DFT results

monoclinic ZrO₂ in P2₁/c, Ir-for-Zr substitution (Ir_Zr), total spin moment of 1 μB in the 0 charge state and 0 μB in the -1 charge state by DD-r2SCAN -> trap level E_t − E_v (0/−1) 2.97 eV, trap depth E_c − E_t (0/−1) 3.04 eV
α-quartz SiO₂, B in an interstitial position (Bᵢ), spin-polarized, total moment 1 μB at charge state 0 and 0 μB at charge state -1, not the lowest-energy structure but a metastable one at charge state 0 by DD-r2SCAN (remark: one charge is never the lowest (negative U)) -> trap level E_t − E_v (0/−1) 6.16 eV, trap depth E_c − E_t (0/−1) 4.42 eV
beta-YF₃, P in an interstitial position (Pᵢ) by DD-RSH-CAM (remark: a lower state may be missing; an unsure finite-size correction; the host's gap may be too wide; this method missed its lab check) -> trap level E_t − E_v (+5/+3) 6.53 eV, trap depth E_c − E_t (+5/+3) 6.99 eV
BN in F-43m, S on N's site next to S on N's site, in its lowest form at each charge by r²SCAN (remark: the pair may not be bound; not checked against measurements) -> trap level E_t − E_v (+2/0) 4.57 eV, pressure derivative of the (+2/0) level position above the valence-band maximum 8 meV/GPa, pressure coefficient of E_C − ε(+2/0) -5 meV/GPa
ZB GaAs, Os-for-Ga substitution (Os_Ga), total spin moment of 0 μB in the +1 charge state and 1 μB in the 0 charge state by r²SCAN (remark: this method missed its lab check) -> trap level E_t − E_v (+1/0) 0.60 eV, trap depth E_c − E_t (+1/0) 0.36 eV
4H-SiC, defect pair of an Al-for-Si substitution and a Si-on-C antisite defect (Al_Si–Si_C), on the quasi-cubic site of C and the quasi-cubic site of Si, net spin 1 μB at charge 0 and 0 μB at charge -1 by DD-r2SCAN (remark: the pair isn't bound at some charges) -> trap level E_t − E_v (0/−1) 1.60 eV, trap depth E_c − E_t (0/−1) 1.90 eV
cubic Y₂O₃ in Ia3̄, defect pair of a Ca-for-Y substitution and a Si-for-Y substitution (Ca_Y–Si_Y), ground-state structure at each charge state q by DD-r2SCAN (remark: its two charges lie on unlike sites or axes; not checked against measurements) -> trap level E_t − E_v (+1/0) 1.83 eV, pressure derivative of the (+1/0) level position above the valence-band maximum -9 meV/GPa, pressure coefficient of E_C − ε(+1/0) 38 meV/GPa
baddeleyite-type HfO₂, defect pair of an In-for-Hf substitution and H in an interstitial position (In_Hf–Hᵢ), ground-state structure at each charge state q by HSE06 (remark: not checked against measurements) -> trap level E_t − E_v (+1/0) 0.40 eV, pressure derivative of the (+1/0) level position above the valence-band maximum -5 meV/GPa, pressure coefficient of E_C − ε(+1/0) 5 meV/GPa
rhombohedral LaAlO₃, B-for-La substitution (B_La) by DD-RSH-CAM (remark: r2SCAN misplaces the host's 4f levels; a lower state may be missing; the host's gap may be too wide) -> trap level E_t − E_v (+1/0) 1.35 eV, trap depth E_c − E_t (+1/0) 5.07 eV, trap level E_t − E_v (0/−2) 5.84 eV, trap depth E_c − E_t (0/−2) 0.58 eV
zinc-blende GaP in F-43m, Zn on Ga's site next to a vacancy of P, in its lowest form at each charge by r²SCAN (remark: not checked against measurements) -> trap level E_t − E_v (0/−1) 1.21 eV, pressure derivative of the (0/-1) level position above the valence-band maximum -26 meV/GPa, pressure coefficient of E_C − ε(0/-1) 7 meV/GPa
ordered ZnSe₀.₂₅S₀.₇₅ in P4̄3m, Sb-for-Zn substitution (Sb_Zn), ordered alloy by HSE06 (remark: the host's gap may be too narrow) -> trap level E_t − E_v (+1/0) 2.12 eV, trap depth E_c − E_t (+1/0) 0.91 eV, trap level E_t − E_v (0/−1) 2.69 eV, trap depth E_c − E_t (0/−1) 0.34 eV
A-La₂O₃, Mg-for-La substitution (Mg_La) by r2SCAN with HSE06 band edges (remark: r2SCAN misplaces the host's 4f levels; the host's gap may be too narrow; the carriers probably lie mostly on the host's atoms; this method missed its lab check) -> trap level E_t − E_v (+1/−1) 1.20 eV, trap depth E_c − E_t (+1/−1) 4.08 eV
Si₂CN₄ in Aea2, Pd in an interstitial position (Pdᵢ) by DD-RSH-CAM (remark: a lower state may be missing; less sure for a partly filled d or f shell; a charge may not be stable; this method missed its lab check) -> trap level E_t − E_v (0/−1) 5.44 eV, trap depth E_c − E_t (0/−1) 2.02 eV, trap level E_t − E_v (−1/−2) 5.65 eV, trap depth E_c − E_t (−1/−2) 1.81 eV
diamond cubic Si in Fd3̄m, defect pair of Bi on a lattice site and C in an interstitial position (Bi_Si–Cᵢ), spin-polarized, total moment 0 μB at charge state +1 and 1 μB at charge state 0, not the lowest-energy structure but a metastable one at charge state 0 by DD-r2SCAN -> trap level E_t − E_v (+1/0) 0.58 eV, trap depth E_c − E_t (+1/0) 0.57 eV
ordered Mg₀.₂₅Zn₀.₇₅Se in P4̄3m, Al in an interstitial position (Alᵢ), ordered alloy by HSE06 (remark: a lower state may be missing; the guest may have taken a host atom's site; the host's gap may be too narrow; this method missed its lab check) -> trap level E_t − E_v (+3/+1) 1.53 eV, trap depth E_c − E_t (+3/+1) 1.11 eV
BiSbTe₃ in P2/m, Sr-for-Sb substitution (Sr_Sb), ordered alloy by HSE06 + a hydrogenic model with r2SCAN's band mass (remark: an unsure finite-size correction; spin-orbit coupling matters here, and is left out; this method missed its lab check) -> trap level E_t − E_v (0/−1) 0.00 eV, trap depth E_c − E_t (0/−1) 0.63 eV